Calculations on the KLa2AsSe2(0001) surface (P-3m1) with r2SCAN+rVV10 yield a VBM depth below vacuum of 2.08 eV. With r²SCAN, we obtain for the ScAlGeO5(1 1 0) surface (Pbam) a VBM depth below vacuum of 7.40 eV. Calculations on the BaCuInS3(0 1 0) surface (Pmn21) with r2SCAN+rVV10 yield a VBM depth below vacuum of 4.55 eV. With r2SCAN+U+rVV10, we obtain for the (010) surface of NaCuO2 (Pmmn) a VBM depth below vacuum of 5.88 eV. Calculations on the (001) surface of MoB2O6 (P21) with r2SCAN+U+rVV10 yield a VBM depth below vacuum of 7.96 eV. With r²SCAN, we obtain for the PbLa2ZrO7(0 1 0) surface (Imma) a VBM depth below vacuum of 5.79 eV. Calculations on the alpha-PbO2-type SnO2(1 1 0) surface with r2SCAN+rVV10 yield a VBM depth below vacuum of 7.49 eV. Measurements on SnO2 (P42/mnm) find an ionisation energy of 7.9 eV (valence band maximum relative to vacuum). Calculations on the La2Mo3O12(2 0 1) surface (P-421m) with r²SCAN yield a VBM depth below vacuum of 7.37 eV. Calculations on a (1 1 1) slab of Na3Li2NbO4(O2) (C2/c) with r²SCAN yield a VBM depth below vacuum of 4.25 eV. With r²SCAN, we obtain for the beta-Li3TaO4(0 1 0) surface a VBM depth below vacuum of 6.25 eV. Calculations on the (001) surface of Ba2Si3O8 (P21/c) with r²SCAN yield a VBM depth below vacuum of 4.74 eV. Calculations on the CuV2O6(0 1 0) surface (P-1) with r2SCAN+U+rVV10 yield a VBM depth below vacuum of 8.10 eV.